Simulation summary

formula	system	theory	remark	result
the transition state for diffusion of O into the stepped Rh(211) surface	1.4 O atoms/nm², between its most stable site up to 2.15 Å deep and that 2.15 to 4.3 Å deep	rev-vdW-DF2	-	frequency ν of the softer of the two O vibrations perpendicular to the diffusion path, host held fixed 574 cm-1; ν⊥(O) (higher of two modes perpendicular to the path, fixed host) 677 cm-1
an extra O atom in amorphous NbN	in one cell, at the most stable site, with nearby atoms Nb 2.16, Nb 2.20, Nb 2.25, Nb 2.33 Å away	r²SCAN	a learned potential made the glass	vibrational frequency ν_min of O (lowest of 3 modes, fixed host) 289 cm-1; O vibrational frequency (host atoms fixed, middle of three modes) 384 cm-1; oxygen vibrational wavenumber in the fixed host (highest of three modes) 475 cm-1